DFT results

r2SCAN+rVV10 predicts that a TiO2/GeO2 superlattice (rutile phase, (100) stacking) (5 and 1 cation planes in turn, stress-free) (remark: not checked against measurements) has an energy relative to 0.833 rutile TiO2 + 0.167 rutile GeO2 of 7.9 meV per formula unit.